1. YSc2CuAl3Ge2 (Amm2), (110) surface, 7.6 Å film: r²SCAN surface energy γ 1.7 J/m^2